compound, symmetry, case, theory, result
PbB2Se4, I422, -, B3LYP, calculated band gap 3.02 eV
Cd4SSe3, R3m, -, Stillinger-Weber (force field), cell volume per atom 26.9 Å3/atom
Sc6IrRu3Tl2, I4mm, -, SG4, ΔEf -0.58 eV per atom
In4BSb5, Imm2, +0.5% biaxial strain in the (001) plane, r2SCAN+D4+SOC, electronic DOS in a window of about ±0.2 eV centered on the Fermi energy 0.040 states/eV per atom; elastic strain energy 0.348 meV per atom; mean in-plane stress σ∥ (positive = tensile) 0.366 GPa
BaPdSiGe2, Fmm2, -, r2SCAN, electronic DOS in a window of about ±0.4 eV centered on the Fermi energy 0.346 states/eV per atom
Ga4CO4, I-4, -, r2SCAN, a-axis length 7.071 Å; c lattice constant 4.647 Å; ρ 5.073 g/cm^3; average nearest-neighbor distance 1.883 Å; min. O–1NN distance 1.878 Å; distance from oxygen to the furthest atom in its first coordination sphere 1.920 Å
BeZn4S5, I-4m2, "+2.4% biaxial strain in (001), no Poisson relaxation", HSE06, "calculated direct gap Eg,dir 3.471 eV; elastic strain energy 11.09 meV per atom; mean in-plane stress σ∥ (positive = tensile) 3.757 GPa"
NbZrTa2Si2, Fmm2, -, PET-MAD-S 1.6 (machine-learned potential), "isotropic shear modulus μ (Hill approximation) 101.6 GPa; E_VRH 251.7 GPa; νH 0.238; speed of sound (longitudinal, polycrystalline) 5.460 km s⁻¹; transverse elastic wave velocity in the polycrystal 3.201 km s⁻¹; elastic Debye temperature θD 412.5 K"